Q: What does PBEsol on HSE06 geometries give for the H_i–H_i complex in alpha-quartz GeO2 in P3_121, no. 152 (charge +1, spin 1/2, about C1 symmetry, nucleus: Ge with 4 O at 1.73 to 1.74 Å, 3.3 Å from the atom with the most spin) (remark: this charge is never the stable one)?
A: The nuclear quadrupole coupling constant CQ of ⁷³Ge is 8.83 MHz and the local spin population from Voronoi analysis is 0.017 electrons.